Calculated properties

PET-OMat-S (machine-learned potential) predicts that trigonal Ag2LuYTe4 in P-3m1, No. 164 (1 + 1 superlattice) has a second-order elastic constant C44 of 11.71 GPa, a Poisson's ratio (Hill) of 0.354, a longitudinal sound speed in the polycrystalline material of 3.014 km s⁻¹, a polycrystalline transverse sound velocity of 1.433 km s⁻¹ and a θD from elastic constants of 157.0 K.